Relaxed structures from a DFT study of Al at the coincidence interface of Rh(111) with two sheets of graphene

They can include metastable forms and reference structures, such as a clean host or a free molecule. Learned potentials proposed many of the starting structures, and made any amorphous part.

A periodic cell (AlRh107), relaxed in r2SCAN+rVV10:
108
Lattice="11.362 0 0 0 11.362 0 0 0 11.362" pbc="T T T"
Rh 3.794 0 0
Al 7.574 -0.001 0
Rh 11.354 0 0
Rh 1.894 1.894 0
Rh 5.687 1.887 -0.001
Rh 9.462 1.887 0
Rh 0.008 3.795 0
Rh 3.779 3.796 0
Rh 7.574 3.779 0
Rh 1.893 5.681 0
Rh 5.681 5.681 0
Rh 9.467 5.681 0
Rh 0.007 7.566 0
Rh 3.779 7.566 0
Rh 7.574 7.582 0
Rh 1.892 9.468 0
Rh 5.686 9.475 0
Rh 9.462 9.474 0.001
Rh 1.893 0 1.893
Rh 5.687 -0.001 1.887
Rh 9.462 0 1.887
Rh 3.79 1.893 1.893
Rh 7.574 1.887 1.887
Rh 11.359 1.894 1.894
Rh 1.894 3.787 1.897
Rh 5.68 3.785 1.894
Rh 9.468 3.784 1.894
Rh 0 5.68 1.897
Rh 3.787 5.68 1.897
Rh 7.574 5.681 1.893
Rh 1.893 7.574 1.897
Rh 5.68 7.577 1.894
Rh 9.469 7.577 1.895
Rh 3.789 9.468 1.894
Rh 7.575 9.474 1.887
Rh 11.359 9.468 1.895
Rh 0.007 0 3.795
Rh 3.779 0 3.795
Rh 7.574 0 3.78
Rh 1.894 1.896 3.788
Rh 5.68 1.893 3.785
Rh 9.467 1.894 3.785
Rh 3.789 3.786 3.786
Rh 7.574 3.795 3.796
Rh 11.36 3.785 3.786
Rh 1.893 5.68 3.789
Rh 5.678 5.681 3.787
Rh 9.47 5.68 3.788
Rh 3.789 7.576 3.786
Rh 7.574 7.566 3.795
Rh 11.36 7.576 3.786
Rh 1.893 9.465 3.788
Rh 5.681 9.468 3.785
Rh 9.468 9.468 3.785
Rh 1.893 0 5.681
Rh 5.681 -0.001 5.681
Rh 9.468 0 5.681
Rh 0 1.896 5.682
Rh 3.787 1.896 5.681
Rh 7.574 1.893 5.681
Rh 1.893 3.788 5.681
Rh 5.678 3.787 5.681
Rh 9.47 3.787 5.681
Rh 0.001 5.68 5.681
Rh 3.786 5.681 5.681
Rh 7.574 5.681 5.681
Rh 1.893 7.573 5.681
Rh 5.678 7.574 5.681
Rh 9.47 7.574 5.681
Rh -0.001 9.466 5.681
Rh 3.787 9.465 5.681
Rh 7.574 9.468 5.681
Rh 0.007 0 7.567
Rh 3.779 -0.001 7.567
Rh 7.574 0 7.582
Rh 1.893 1.896 7.575
Rh 5.68 1.893 7.577
Rh 9.467 1.893 7.577
Rh 3.788 3.786 7.576
Rh 7.574 3.796 7.567
Rh 11.359 3.785 7.576
Rh 1.893 5.681 7.573
Rh 5.678 5.681 7.574
Rh 9.47 5.68 7.575
Rh 3.788 7.577 7.576
Rh 7.574 7.566 7.567
Rh 11.36 7.576 7.576
Rh 1.892 9.465 7.575
Rh 5.681 9.468 7.577
Rh 9.468 9.468 7.577
Rh 1.893 -0.001 9.47
Rh 5.686 -0.001 9.475
Rh 9.461 0 9.475
Rh 3.789 1.894 9.468
Rh 7.573 1.887 9.475
Rh 11.36 1.893 9.468
Rh 1.893 3.788 9.465
Rh 5.68 3.785 9.467
Rh 9.468 3.785 9.468
Rh -0.001 5.681 9.466
Rh 3.786 5.681 9.465
Rh 7.574 5.681 9.47
Rh 1.893 7.574 9.466
Rh 5.68 7.577 9.468
Rh 9.468 7.577 9.468
Rh 3.789 9.467 9.468
Rh 7.574 9.475 9.475
Rh 11.359 9.468 9.469

A periodic cell (AlRh108), relaxed in r2SCAN+rVV10:
109
Lattice="11.362 0 0 0 11.362 0 0 0 11.362" pbc="T T T"
Al 0.006 1.886 0.011
Rh 2.227 1.885 0.01
Rh 5.687 1.886 0.01
Rh 9.146 1.888 0.01
Rh 3.831 3.831 0.011
Rh 7.543 3.831 0.01
Rh 0.005 4.107 0.01
Rh 1.95 5.711 0.009
Rh 5.687 5.684 0.01
Rh 9.424 5.712 0.011
Rh 0.006 7.567 0.01
Rh 3.803 7.567 0.01
Rh 7.571 7.567 0.01
Rh 1.95 9.422 0.009
Rh 9.424 9.423 0.011
Rh 5.687 9.451 0.01
Rh 0.007 11.026 0.01
Rh 3.831 11.304 0.01
Rh 7.543 11.304 0.009
Rh 1.897 3.778 1.9
Rh 5.687 3.791 1.915
Rh 9.476 3.777 1.902
Rh 3.802 5.682 1.912
Rh 7.572 5.683 1.913
Rh 1.911 7.567 1.915
Rh 5.687 7.567 1.903
Rh 9.463 7.567 1.915
Rh 3.802 9.452 1.913
Rh 7.572 9.452 1.913
Rh 5.687 11.344 1.915
Rh 1.897 11.358 1.902
Rh 9.477 11.357 1.901
Rh 3.832 1.886 1.954
Rh 7.543 1.886 1.955
Rh 0.006 5.711 1.954
Rh 0.005 9.423 1.954
Rh 0.006 1.886 2.232
Rh 1.95 1.885 3.835
Rh 5.687 1.886 3.808
Rh 9.423 1.887 3.835
Rh 0.006 3.831 3.835
Rh 3.802 3.788 3.806
Rh 7.572 3.789 3.806
Rh 1.908 5.682 3.806
Rh 5.687 5.678 3.8
Rh 9.464 5.683 3.807
Rh 0.006 7.567 3.808
Rh 3.797 7.567 3.801
Rh 7.576 7.568 3.801
Rh 1.908 9.452 3.806
Rh 5.687 9.457 3.8
Rh 9.465 9.452 3.806
Rh 0.006 11.304 3.835
Rh 3.801 11.346 3.806
Rh 7.572 11.345 3.806
Rh 0.006 1.886 5.691
Rh 3.803 1.887 5.691
Rh 7.571 1.885 5.691
Rh 1.911 3.791 5.691
Rh 5.687 3.781 5.691
Rh 9.463 3.791 5.691
Rh 0.006 5.683 5.691
Rh 3.797 5.677 5.691
Rh 7.577 5.677 5.691
Rh 1.899 7.566 5.691
Rh 5.687 7.567 5.691
Rh 9.474 7.568 5.691
Rh 0.006 9.451 5.691
Rh 3.797 9.457 5.69
Rh 7.577 9.457 5.691
Rh 1.911 11.343 5.691
Rh 9.463 11.343 5.691
Rh 5.687 11.353 5.691
Rh 1.951 1.886 7.547
Rh 9.424 1.887 7.546
Rh 0.006 3.831 7.547
Rh 0.006 11.304 7.547
Rh 5.687 1.886 7.574
Rh 3.802 3.789 7.576
Rh 7.572 3.788 7.576
Rh 1.909 5.682 7.576
Rh 5.687 5.678 7.582
Rh 9.466 5.683 7.576
Rh 0.006 7.568 7.574
Rh 3.798 7.567 7.581
Rh 7.577 7.568 7.581
Rh 1.91 9.452 7.575
Rh 5.687 9.457 7.582
Rh 9.466 9.452 7.576
Rh 3.802 11.345 7.576
Rh 7.572 11.346 7.576
Rh 0.006 1.886 9.151
Rh 3.831 1.887 9.427
Rh 7.542 1.887 9.428
Rh 0.007 5.712 9.428
Rh 0.007 9.423 9.428
Rh 1.897 3.777 9.481
Rh 5.687 3.791 9.467
Rh 9.477 3.777 9.48
Rh 3.802 5.682 9.469
Rh 7.572 5.683 9.469
Rh 1.911 7.567 9.467
Rh 5.687 7.568 9.479
Rh 9.463 7.567 9.467
Rh 3.802 9.452 9.468
Rh 7.572 9.453 9.47
Rh 5.687 11.343 9.467
Rh 1.898 11.358 9.48
Rh 9.477 11.357 9.482

A periodic cell (AlC64Rh90), relaxed in r2SCAN+rVV10 with the first 45 atoms held:
155
Lattice="9.3746 2.3196 0 -6.6962 6.9589 0 0 0 22.1977" pbc="T T T"
C -3.356 3.497 15.655
C 5.347 3.485 15.655
C 4 3.873 15.656
C 6.356 4.457 15.656
C 3.663 5.233 15.655
C 4.673 6.205 15.656
C 5.68 2.144 15.91
C 3.005 2.914 15.913
C 7.684 4.075 15.913
C -2.361 4.456 15.91
C 2.336 5.615 15.91
C 4.34 7.546 15.913
C 4.676 1.186 16.094
C 3.344 1.572 16.113
C 7.012 1.767 16.105
C -0.698 2.72 16.113
C 8.012 2.727 16.094
C 1.674 3.304 16.094
C -1.03 4.066 16.094
C 1.343 4.65 16.105
C -2.7 5.798 16.105
C -4.032 6.185 16.094
C 2.008 6.963 16.094
C 3.008 7.923 16.113
C 2.346 0.584 16.37
C 0.992 0.979 16.419
C 0.657 2.349 16.37
C 9.347 2.323 16.37
C -0.012 5.023 16.354
C -0.347 6.391 16.391
C -1.7 6.785 16.354
C 0.67 7.366 16.354
Rh 0.968 2.531 18.628
Rh 9.034 2.502 18.628
Rh -0.329 4.842 18.623
Rh -4.348 7.182 18.628
Rh -1.699 7.15 18.623
Rh 0.985 7.182 18.623
Rh -1.703 2.513 18.7
Rh 3.668 2.546 18.7
Rh 6.334 2.536 18.697
Rh -3.027 4.827 18.697
Rh 5.01 4.845 18.724
Rh 2.348 4.853 18.697
Rh 3.69 7.157 18.7
Rh 0.991 0.979 0.813
Rh 3.676 0.976 0.802
Rh -3.023 3.296 0.812
Rh -0.349 3.305 0.802
Rh 2.33 3.3 0.806
Rh 5.005 3.296 0.812
Rh 7.686 3.296 0.806
Rh -4.363 5.617 0.806
Rh -1.687 5.619 0.799
Rh 0.99 5.618 0.799
Rh 3.67 5.622 0.811
Rh -0.347 7.937 0.8
Rh 2.326 7.934 0.802
Rh -1.692 2.526 2.997
Rh 0.989 2.521 3.006
Rh 3.671 2.528 2.997
Rh 6.354 2.523 2.998
Rh 9.031 2.527 3.006
Rh -0.351 4.843 2.998
Rh 2.324 4.841 2.998
Rh 5.008 4.845 2.996
Rh -3.028 4.853 2.998
Rh -4.37 7.169 3.006
Rh -1.69 7.168 2.998
Rh 0.994 7.165 2.998
Rh 3.67 7.161 2.996
Rh 2.324 1.75 5.205
Rh -0.345 1.751 5.204
Rh 5.007 1.754 5.201
Rh -1.689 4.072 5.2
Rh 0.991 4.066 5.197
Rh 3.668 4.077 5.198
Rh 6.344 4.071 5.198
Rh -5.706 6.398 5.204
Rh -3.034 6.396 5.197
Rh -0.349 6.393 5.201
Rh 2.33 6.392 5.2
Rh 5.011 6.391 5.198
Rh 0.996 8.716 5.197
Al 0.99 0.98 7.395
Rh 3.655 0.97 7.365
Rh -3.021 3.289 7.36
Rh -0.335 3.292 7.364
Rh 2.332 3.284 7.364
Rh 4.994 3.299 7.36
Rh 7.698 3.312 7.365
Rh -4.383 5.625 7.364
Rh -1.699 5.629 7.365
Rh 0.986 5.605 7.366
Rh 3.674 5.631 7.36
Rh -0.335 7.943 7.365
Rh 2.328 7.955 7.365
Rh -1.68 2.526 9.517
Rh 0.989 2.509 9.498
Rh 3.663 2.517 9.516
Rh 6.352 2.525 9.505
Rh 9.038 2.533 9.498
Rh -0.364 4.85 9.508
Rh 2.324 4.839 9.507
Rh 5.007 4.846 9.517
Rh -3.031 4.852 9.505
Rh 0.991 7.15 9.507
Rh -4.382 7.172 9.498
Rh -1.679 7.174 9.507
Rh 3.661 7.172 9.516
C -3.362 3.531 12.54
C 5.34 3.525 12.537
C 5.005 4.881 12.473
C 3.663 5.27 12.536
C -1.69 1.788 12.619
C 4.335 2.558 12.61
C 2.995 2.948 12.618
C -2.023 3.143 12.611
C 6.679 3.138 12.609
C 2.659 4.303 12.605
C -3.697 4.883 12.614
C -5.039 5.269 12.623
C 3.329 6.623 12.609
C -0.018 0.049 12.709
C 2.328 0.628 12.713
C 4.67 1.208 12.737
C -0.352 1.402 12.695
C 7.012 1.789 12.733
C 1.992 1.982 12.695
C 0.653 2.37 12.707
C 0.318 3.723 12.743
C -1.021 4.109 12.734
C 1.323 4.69 12.729
C -2.694 5.847 12.739
C -5.374 6.62 12.699
C 1.991 7.008 12.732
C 1.656 8.361 12.744
C -1.356 5.46 12.797
C 0.988 6.042 12.791
C -0.352 6.428 12.848
C -3.03 7.2 12.75
C -0.688 7.781 12.795
Rh -0.34 1.749 20.843
Rh 2.324 1.748 20.843
Rh 5.011 1.741 20.833
Rh -1.678 4.08 20.833
Rh 0.986 4.06 20.823
Rh 3.662 4.068 20.846
Rh 6.357 4.066 20.846
Rh -5.706 6.401 20.843
Rh -3.034 6.403 20.823
Rh -0.348 6.392 20.824
Rh 2.319 6.396 20.833
Rh 5.01 6.401 20.846
Rh 1.005 8.713 20.823

A periodic cell (AlC64Rh90), relaxed in r2SCAN+rVV10 with the first 45 atoms held:
155
Lattice="9.3746 2.3196 0 -6.6962 6.9589 0 0 0 22.1977" pbc="T T T"
C -3.356 3.497 15.655
C 5.347 3.485 15.655
C 4 3.873 15.656
C 6.356 4.457 15.656
C 3.663 5.233 15.655
C 4.673 6.205 15.656
C 5.68 2.144 15.91
C 3.005 2.914 15.913
C 7.684 4.075 15.913
C -2.361 4.456 15.91
C 2.336 5.615 15.91
C 4.34 7.546 15.913
C 4.676 1.186 16.094
C 3.344 1.572 16.113
C 7.012 1.767 16.105
C -0.698 2.72 16.113
C 8.012 2.727 16.094
C 1.674 3.304 16.094
C -1.03 4.066 16.094
C 1.343 4.65 16.105
C -2.7 5.798 16.105
C -4.032 6.185 16.094
C 2.008 6.963 16.094
C 3.008 7.923 16.113
C 2.346 0.584 16.37
C 0.992 0.979 16.419
C 0.657 2.349 16.37
C 9.347 2.323 16.37
C -0.012 5.023 16.354
C -0.347 6.391 16.391
C -1.7 6.785 16.354
C 0.67 7.366 16.354
Rh 0.968 2.531 18.628
Rh 9.034 2.502 18.628
Rh -0.329 4.842 18.623
Rh -4.348 7.182 18.628
Rh -1.699 7.15 18.623
Rh 0.985 7.182 18.623
Rh -1.703 2.513 18.7
Rh 3.668 2.546 18.7
Rh 6.334 2.536 18.697
Rh -3.027 4.827 18.697
Rh 5.01 4.845 18.724
Rh 2.348 4.853 18.697
Rh 3.69 7.157 18.7
Rh 0.991 0.981 0.806
Rh 3.678 0.979 0.803
Rh -3.033 3.296 0.812
Rh -0.35 3.303 0.803
Rh 2.332 3.3 0.812
Rh 5.011 3.298 0.803
Rh 7.687 3.298 0.808
Rh -4.365 5.623 0.814
Rh -1.682 5.616 0.806
Rh 0.993 5.618 0.797
Rh 3.669 5.617 0.803
Rh -0.346 7.938 0.8
Rh 2.327 7.933 0.805
Rh -1.681 2.523 3.003
Rh 0.993 2.526 3.006
Rh 3.664 2.528 3.005
Rh 6.35 2.524 2.999
Rh 9.031 2.526 3.005
Rh -3.026 4.85 2.998
Rh -0.355 4.848 2.992
Rh 2.327 4.841 3.001
Rh 5.015 4.848 2.991
Rh -4.367 7.161 2.998
Rh -1.69 7.171 2.998
Rh 0.993 7.163 2.999
Rh 3.669 7.164 3.002
Rh -0.342 1.759 5.2
Rh 2.33 1.763 5.204
Rh 5 1.758 5.199
Rh -1.69 4.071 5.197
Rh 0.996 4.074 5.2
Rh 3.665 4.07 5.205
Rh 6.346 4.073 5.202
Rh -5.704 6.392 5.202
Rh -3.023 6.393 5.197
Rh -0.348 6.393 5.201
Rh 2.333 6.384 5.198
Rh 5.009 6.394 5.199
Rh 0.99 8.711 5.201
Rh 0.989 0.996 7.363
Rh 3.655 0.988 7.363
Rh -3.042 3.296 7.362
Rh -0.336 3.311 7.362
Al 2.331 3.299 7.399
Rh 4.996 3.292 7.371
Rh 7.702 3.304 7.365
Rh -4.364 5.632 7.358
Rh -1.681 5.609 7.357
Rh 1.007 5.611 7.368
Rh 3.673 5.603 7.369
Rh 2.326 7.926 7.363
Rh -0.357 7.952 7.366
Rh -1.688 2.53 9.509
Rh 0.994 2.533 9.497
Rh 3.655 2.525 9.504
Rh 6.365 2.529 9.515
Rh 9.032 2.512 9.511
Rh -0.347 4.846 9.509
Rh 2.327 4.825 9.503
Rh 5.004 4.839 9.532
Rh -3.028 4.855 9.502
Rh -4.369 7.177 9.512
Rh -1.685 7.166 9.5
Rh 0.983 7.163 9.507
Rh 3.669 7.167 9.51
C -3.331 3.501 12.537
C 5.371 3.494 12.54
C 5.036 4.851 12.469
C 3.693 5.24 12.528
C -1.659 1.758 12.62
C 4.366 2.529 12.615
C 3.027 2.918 12.617
C -1.992 3.113 12.611
C 6.709 3.108 12.612
C 2.69 4.274 12.601
C -3.666 4.853 12.608
C -5.008 5.239 12.613
C 3.359 6.593 12.598
C 0.013 0.019 12.701
C 2.358 0.598 12.705
C 4.701 1.179 12.739
C -0.322 1.373 12.693
C 7.043 1.759 12.737
C 2.023 1.952 12.692
C 0.684 2.34 12.706
C 0.349 3.693 12.744
C -0.99 4.079 12.736
C 1.354 4.66 12.729
C -2.663 5.816 12.738
C -5.343 6.59 12.689
C 2.022 6.978 12.723
C -2.999 7.17 12.747
C 1.686 8.331 12.74
C -1.325 5.43 12.798
C 1.019 6.012 12.789
C -0.321 6.398 12.848
C -0.657 7.751 12.799
Rh -0.339 1.75 20.843
Rh 2.325 1.747 20.843
Rh 5.011 1.739 20.832
Rh -1.68 4.08 20.836
Rh 0.986 4.059 20.824
Rh 3.66 4.065 20.842
Rh 6.361 4.069 20.842
Rh -5.706 6.4 20.843
Rh -3.032 6.4 20.827
Rh -0.349 6.392 20.825
Rh 2.318 6.397 20.832
Rh 5.008 6.408 20.845
Rh 1.006 8.713 20.824

A periodic cell (AlC64Rh90), relaxed in r2SCAN+rVV10 with the first 45 atoms held:
155
Lattice="9.3746 2.3196 0 -6.6962 6.9589 0 0 0 22.1977" pbc="T T T"
C -3.356 3.497 15.655
C 5.347 3.485 15.655
C 4 3.873 15.656
C 6.356 4.457 15.656
C 3.663 5.233 15.655
C 4.673 6.205 15.656
C 5.68 2.144 15.91
C 3.005 2.914 15.913
C 7.684 4.075 15.913
C -2.361 4.456 15.91
C 2.336 5.615 15.91
C 4.34 7.546 15.913
C 4.676 1.186 16.094
C 3.344 1.572 16.113
C 7.012 1.767 16.105
C -0.698 2.72 16.113
C 8.012 2.727 16.094
C 1.674 3.304 16.094
C -1.03 4.066 16.094
C 1.343 4.65 16.105
C -2.7 5.798 16.105
C -4.032 6.185 16.094
C 2.008 6.963 16.094
C 3.008 7.923 16.113
C 2.346 0.584 16.37
C 0.992 0.979 16.419
C 0.657 2.349 16.37
C 9.347 2.323 16.37
C -0.012 5.023 16.354
C -0.347 6.391 16.391
C -1.7 6.785 16.354
C 0.67 7.366 16.354
Rh 0.968 2.531 18.628
Rh 9.034 2.502 18.628
Rh -0.329 4.842 18.623
Rh -4.348 7.182 18.628
Rh -1.699 7.15 18.623
Rh 0.985 7.182 18.623
Rh -1.703 2.513 18.7
Rh 3.668 2.546 18.7
Rh 6.334 2.536 18.697
Rh -3.027 4.827 18.697
Rh 5.01 4.845 18.724
Rh 2.348 4.853 18.697
Rh 3.69 7.157 18.7
Rh 0.992 0.98 0.806
Rh 3.676 0.978 0.805
Rh -3.03 3.298 0.803
Rh -0.351 3.305 0.81
Rh 2.33 3.298 0.805
Rh 5.011 3.299 0.805
Rh 7.685 3.3 0.805
Rh -4.361 5.613 0.815
Rh -1.687 5.619 0.797
Rh 0.988 5.618 0.797
Rh 3.664 5.612 0.811
Rh -0.349 7.938 0.8
Rh 2.326 7.939 0.811
Rh -1.685 2.525 3.005
Rh 0.986 2.526 3.006
Rh 3.664 2.527 3.003
Rh 6.351 2.524 2.999
Rh 9.027 2.52 2.998
Rh -0.352 4.841 3
Rh 2.331 4.848 2.993
Rh 5.012 4.846 2.996
Rh -3.033 4.854 2.993
Rh -4.371 7.171 3.004
Rh -1.69 7.166 2.999
Rh 0.989 7.161 2.997
Rh 3.669 7.168 3.002
Rh -0.353 1.76 5.204
Rh 2.32 1.759 5.2
Rh 5.007 1.755 5.202
Rh -1.685 4.072 5.203
Rh 0.984 4.071 5.201
Rh 3.667 4.075 5.201
Rh 6.352 4.079 5.199
Rh -5.705 6.392 5.199
Rh -3.028 6.392 5.199
Rh -0.349 6.384 5.198
Rh 2.327 6.395 5.198
Rh 5.005 6.39 5.197
Rh 0.988 8.712 5.199
Rh 0.974 0.987 7.36
Rh 3.658 0.992 7.362
Rh -3.02 3.311 7.368
Al -0.352 3.299 7.395
Rh 2.315 3.289 7.367
Rh 5.02 3.305 7.368
Rh 7.683 3.317 7.367
Rh -4.362 5.61 7.357
Rh -1.678 5.612 7.368
Rh 0.991 5.603 7.365
Rh 3.654 5.616 7.361
Rh -0.357 7.928 7.366
Rh 2.331 7.952 7.355
Rh -1.683 2.537 9.499
Rh 0.968 2.527 9.497
Rh 3.673 2.529 9.516
Rh 6.354 2.514 9.515
Rh 9.025 2.529 9.511
Rh -0.353 4.829 9.496
Rh 2.314 4.833 9.514
Rh 5.001 4.849 9.524
Rh -3.025 4.856 9.515
Rh -4.37 7.169 9.503
Rh -1.697 7.173 9.507
Rh 0.991 7.161 9.5
Rh 3.662 7.167 9.503
C -3.374 3.505 12.539
C 5.329 3.499 12.53
C 4.993 4.856 12.468
C 3.651 5.245 12.535
C 4.323 2.533 12.605
C 2.983 2.922 12.617
C -2.035 3.118 12.613
C 6.667 3.113 12.606
C 7.673 4.083 12.623
C 2.647 4.279 12.605
C -3.709 4.857 12.615
C 3.317 6.598 12.611
C 4.324 7.564 12.626
C 2.315 0.603 12.712
C 4.658 1.183 12.733
C -0.364 1.377 12.699
C 7 1.763 12.732
C 1.981 1.957 12.698
C 0.641 2.344 12.71
C 9.345 2.343 12.711
C 0.307 3.698 12.744
C -1.033 4.084 12.736
C 1.311 4.665 12.732
C -2.706 5.821 12.741
C -5.386 6.595 12.701
C 1.98 6.983 12.734
C -3.042 7.175 12.749
C 1.644 8.336 12.746
C -1.368 5.435 12.798
C 0.976 6.017 12.793
C -0.364 6.403 12.846
C -0.7 7.756 12.793
Rh -0.339 1.75 20.844
Rh 2.324 1.747 20.842
Rh 5.01 1.739 20.833
Rh -1.677 4.08 20.833
Rh 0.985 4.061 20.824
Rh 3.66 4.066 20.842
Rh 6.36 4.067 20.842
Rh -5.705 6.399 20.847
Rh -3.037 6.402 20.824
Rh -0.349 6.392 20.823
Rh 2.318 6.401 20.836
Rh 5.002 6.403 20.845
Rh 1.005 8.712 20.824

A periodic cell (AlC64Rh90), relaxed in r2SCAN+rVV10 with the first 45 atoms held:
155
Lattice="9.3746 2.3196 0 -6.6962 6.9589 0 0 0 22.1977" pbc="T T T"
C -3.356 3.497 15.655
C 5.347 3.485 15.655
C 4 3.873 15.656
C 6.356 4.457 15.656
C 3.663 5.233 15.655
C 4.673 6.205 15.656
C 5.68 2.144 15.91
C 3.005 2.914 15.913
C 7.684 4.075 15.913
C -2.361 4.456 15.91
C 2.336 5.615 15.91
C 4.34 7.546 15.913
C 4.676 1.186 16.094
C 3.344 1.572 16.113
C 7.012 1.767 16.105
C -0.698 2.72 16.113
C 8.012 2.727 16.094
C 1.674 3.304 16.094
C -1.03 4.066 16.094
C 1.343 4.65 16.105
C -2.7 5.798 16.105
C -4.032 6.185 16.094
C 2.008 6.963 16.094
C 3.008 7.923 16.113
C 2.346 0.584 16.37
C 0.992 0.979 16.419
C 0.657 2.349 16.37
C 9.347 2.323 16.37
C -0.012 5.023 16.354
C -0.347 6.391 16.391
C -1.7 6.785 16.354
C 0.67 7.366 16.354
Rh 0.968 2.531 18.628
Rh 9.034 2.502 18.628
Rh -0.329 4.842 18.623
Rh -4.348 7.182 18.628
Rh -1.699 7.15 18.623
Rh 0.985 7.182 18.623
Rh -1.703 2.513 18.7
Rh 3.668 2.546 18.7
Rh 6.334 2.536 18.697
Rh -3.027 4.827 18.697
Rh 5.01 4.845 18.724
Rh 2.348 4.853 18.697
Rh 3.69 7.157 18.7
Rh 0.992 0.978 0.809
Rh 3.675 0.979 0.802
Rh -3.03 3.3 0.804
Rh -0.355 3.301 0.812
Rh 2.332 3.298 0.806
Rh 5.011 3.3 0.81
Rh 7.686 3.296 0.805
Rh -4.366 5.616 0.808
Rh -1.688 5.624 0.805
Rh 0.996 5.615 0.806
Rh 3.672 5.616 0.802
Rh -0.345 7.938 0.798
Rh 2.328 7.933 0.805
Rh -1.68 2.526 2.997
Rh 0.994 2.524 3.004
Rh 3.67 2.527 3.005
Rh 6.348 2.525 3.001
Rh 9.028 2.526 3.005
Rh -3.028 4.845 2.998
Rh -0.35 4.845 2.997
Rh 2.32 4.848 2.993
Rh 5.008 4.841 2.999
Rh -4.365 7.168 3.004
Rh -1.688 7.16 2.991
Rh 0.99 7.168 2.998
Rh 3.67 7.166 3.004
Rh -0.351 1.753 5.202
Rh 2.338 1.761 5.2
Rh 5.008 1.76 5.202
Rh -1.69 4.075 5.198
Rh 0.988 4.073 5.197
Rh 3.676 4.073 5.204
Rh 6.342 4.068 5.204
Rh -5.704 6.391 5.203
Rh -3.026 6.392 5.199
Rh -0.346 6.392 5.198
Rh 2.33 6.392 5.2
Rh 5.01 6.382 5.199
Rh 0.981 8.715 5.197
Rh 1.004 0.982 7.36
Rh 3.667 0.997 7.365
Rh -3.028 3.282 7.368
Rh -0.362 3.296 7.356
Rh 2.342 3.31 7.366
Al 5.007 3.302 7.405
Rh 7.674 3.291 7.367
Rh -4.373 5.606 7.366
Rh -1.686 5.631 7.358
Rh 1 5.609 7.358
Rh 3.684 5.611 7.371
Rh -0.364 7.948 7.366
Rh 2.321 7.95 7.363
Rh -1.692 2.522 9.517
Rh 0.98 2.525 9.505
Rh 3.677 2.531 9.504
Rh 6.341 2.526 9.502
Rh 9.036 2.529 9.512
Rh -0.355 4.846 9.496
Rh 2.327 4.837 9.516
Rh 5.012 4.838 9.515
Rh -3.027 4.857 9.507
Rh -4.365 7.163 9.51
Rh -1.688 7.175 9.508
Rh 0.99 7.157 9.5
Rh 3.657 7.17 9.519
C -3.359 3.495 12.541
C 5.344 3.49 12.539
C 5.008 4.847 12.478
C 3.666 5.235 12.54
C -1.687 1.753 12.624
C 4.338 2.523 12.607
C 2.998 2.913 12.617
C -2.02 3.108 12.615
C 6.682 3.104 12.614
C 2.662 4.269 12.611
C -3.694 4.848 12.606
C -5.036 5.234 12.611
C 3.331 6.588 12.606
C 2.331 0.593 12.694
C 4.674 1.173 12.731
C -0.349 1.368 12.693
C 7.015 1.754 12.737
C 1.996 1.948 12.687
C 0.656 2.335 12.704
C 9.36 2.334 12.7
C 0.322 3.688 12.748
C -1.018 4.074 12.739
C 1.326 4.655 12.738
C -2.691 5.811 12.732
C -5.371 6.586 12.683
C 1.994 6.973 12.732
C -3.026 7.165 12.738
C 1.659 8.326 12.742
C -1.353 5.426 12.799
C 0.991 6.007 12.798
C -0.685 7.746 12.796
C -0.349 6.393 12.851
Rh 2.324 1.746 20.842
Rh 5.012 1.739 20.834
Rh -0.339 1.752 20.843
Rh -1.675 4.084 20.836
Rh 0.983 4.058 20.826
Rh 3.661 4.063 20.843
Rh 6.36 4.068 20.843
Rh -5.707 6.401 20.843
Rh -3.033 6.401 20.824
Rh -0.345 6.389 20.827
Rh 2.316 6.396 20.834
Rh 5.007 6.404 20.841
Rh 1.005 8.713 20.823
